DFT results

crystal	case	theory	remark	C_Q (e²qQ/h) of ⁶⁷Zn [MHz]
InGaZnO4 (amorphous, quench rate = 270 K/ps)	Zn atom (bonded to 4 O; 3.18 Å from the defect) at interstitial H (charge -1; as H on metal; nearest metals In at 1.8 Å, In at 1.9 Å, In at 2.6 Å, Zn at 3.2 Å and In at 3.6 Å)	HSE06 on r2SCAN geometries	such values missed their lab check; a learned potential made the glass; usually not the lowest form at this charge; the sign means little, as η is near 1	23.0